Calculated properties

crystal; case; method; remark; Ca segregation energy relative to the film centre, negative when favourable [eV per Ca]
wurtzite ZnO (10-10) slab model (space group P63mc, 6 cation layers, no substrate); 2×1, bare, 1 Ca for Zn per cell (34 Å²), dopants in the topmost cation layer; one-shot HSE06 on r2SCAN+rVV10 orbitals and geometries; the same calculation in r2SCAN+rVV10 missed its lab check; -0.386
a free-standing (001) film of 6 cation layers cut from polar orthorhombic (Pca21) Hf0.5Zr0.5O2; polar axis c, Hf and Zr in alternate planes, 1×2 cell, with 2 × (OH⁻ added on the positive face and H⁺ added on the negative face), doped with 1 Ca for Hf and 1 O vacancy per 53 Å² cell, dopants in the outermost cation layer at the polarization's positive face; PBEsol on r2SCAN+rVV10 geometries; "the same calculation in r2SCAN+rVV10 missed its lab check; includes a lasting rearrangement of the host; includes a rearrangement of a face with the dopants in the middle"; -0.581